First-principles data

[r2SCAN+rVV10, averaged at 300 K] MgS2 [Pnnm, No. 58]: direction-averaged hole mass = 1.01 m_e
[r2SCAN, averaged at 300 K] TlSnSeCl [Pmmn, No. 59]: direction-averaged hole mass = 0.22 m_e